Compound & Space group & System & Method & Remark & Result \\
\hline
Rh(PF₃)₄ on the Al/Rh-terminated (110) surface of RhAl & - & - & rev-vdW-DF2 & - & sum of net atomic Bader charges over the adsorbate -0.89 e; work function change upon adsorption at one adsorbate per 1.77 nm² 0.36 eV; highest harmonic wavenumber of the adsorbate 855 cm⁻¹ \\
Pt(111) with 5.6×10¹⁴ cm⁻² Cl adsorbed on the terrace & - & etch step *PtCl2 + *Cl → PtCl3(g) (the Pt is an adatom, and takes Cl from the terrace), surface unit cell of 1.07 nm² & RPBE//r2SCAN+rVV10 & not checked against measurements; its electronic state is in doubt & activation energy Ea 0.43 eV; reverse barrier from the adsorbed products 0.78 eV \\
the aqueous cleavage of the Sn-O bond of Sn(OH)3-OSn(OH)2CH3 (a cluster model of a tin-oxo resist) by water & - & 3 further explicit waters, in pure water, hydrolysis & PBE0-D3(BJ)/SMD//B3LYP-D4 & this method missed its lab check; the metal has fewer neighbors than in many solids, so may react far more easily than its film; the metal may hold too few waters; ωB97M-V's barriers on metals are below measured ones; forms with a further bridge, which can be much lower, were left out & Gibbs energy of activation at 25 °C taken as the largest increase from the reactants or any preceding minimum 35.2 kJ mol⁻¹; log10 of the Eyring rate constant per bond (s⁻¹) in pure water at 25 °C 6.6 \\
NiSi & #62 & randomly distributed H interstitials, 6.2 for every 100 atomic sites of the perfect crystal & DFT (PBEsol) & - & theoretical density 6.01 g/cm3; volume change relative to the perfect crystal with the same number of lattice sites (uncertainty at least 0.5 percentage points) 1.5 % \\
bare Ag(111) substrate & - & ordered monolayer of the thiol C18H38S (R-SH → RS* + ½ H2, R = octadecyl), 3.97 × 10¹⁴ molecules/cm², 2 per cell & rev-vdW-DF2 & not checked against measurements & bare-substrate work function 4.80 eV \\
lithium–carbon neutral-atom pair in isolation & - & lowest electronic state found, relative to the separated-atom limit & scalar-relativistic PBE0 & not checked against measurements & interatomic potential at 1.2 Å 2.396 eV; interatomic potential at 1.3 Å 0.430 eV; interatomic potential at 1.4 Å -0.886 eV; interatomic potential at 1.5 Å -1.736 eV \\
hydroxylated m-ZrO₂(1̄11), bridging OH coverage 4.5 nm⁻² & - & dimethylbis(methylcyclopentadienyl)hafnium adsorbed, 1.33 nm² surface unit cell & transition-state theory on optB88-vdW//r2SCAN+rVV10 & not checked against measurements & activation energy for molecular desorption from the Arrhenius equation at 250 °C 1.09 eV; log10 of the rate coefficient for molecular desorption in s⁻¹ at 150 °C 4.8; log10 of the rate coefficient for molecular desorption in s⁻¹ at 250 °C 7.3; log10 of the rate coefficient for molecular desorption in s⁻¹ at 350 °C 9.0; log10 of the rate coefficient for molecular desorption in s⁻¹ at 450 °C 10.2 \\
freestanding Hf₀.₅Zr₀.₅O₂ membrane with (011) faces and 8 cation layers, derived from the monoclinic P21/c polymorph & - & ordered in alternate Hf and Zr planes, both in-plane lattice constants strained by +3%, zero adsorbate coverage & one-shot HSE06 on r2SCAN+rVV10 orbitals and geometries & not checked against measurements; the k-mesh can miss a band edge & ionization potential (IP) at the face with the higher vacuum level 7.08 eV; ionization potential (IP) at the face with the lower vacuum level 7.01 eV; electron affinity Eea of the termination with the higher vacuum energy 1.80 eV; χ (surface with lower E_vac) 1.73 eV; calculated band gap (counting any surface states) 5.28 eV \\